Computed values

| compound | space group | case | functional | result |
|---|---|---|---|---|
| LaAu₂Ge₂ | I4/mmm | nickel-for-gold substitution, 1/10 substitution | r2SCAN+rVV10 | density of states within about 0.4 eV of the Fermi level 0.303 states/eV per atom |
| Cd2Mg3ZnO6 | Cm | - | r²SCAN | hole mass (harmonic mean over directions) 1.024 m_e |
| InHfZr4N4 | Cm | - | PET-MAD-S 1.6 (machine-learned potential) | bulk modulus 160 GPa |
| AuCu4Sn | F-43m | neutral Au-on-Sn antisite, 24-atom cell | HSEsol | density of states within about 0.4 eV of the Fermi level 0.285 states/eV per atom |